At the r2SCAN level, a vacancy of O next to a vacancy of O in InGaZnO4 (P2/m) (with its cations ordered, on the O site with 1 Ga + 3 In neighbours at a mean 2.15 Å and the O site with 1 Ga + 3 In neighbours at a mean 2.15 Å, net spin 1 μB at charge +3 and 0 μB at charge +2) (remark: one charge is never the lowest (negative U); such values missed their lab check) shows a structural relaxation energy of the q = +3 state from the atomic positions of the q = +2 state of 0.85 eV, a Huang–Rhys factor for lattice relaxation after the charge-state change +2 → +3, evaluated in charge state +3 of 39, an effective phonon frequency ħΩ for charge state +3 in the +3/+2 configuration coordinate diagram of 17 meV, a structural relaxation energy of the q = +2 state from the atomic positions of the q = +3 state of 0.77 eV, a Huang–Rhys factor for lattice relaxation after the charge-state change +3 → +2, evaluated in charge state +2 of 32 and an effective phonon frequency ħΩ for charge state +2 in the +3/+2 configuration coordinate diagram of 18 meV.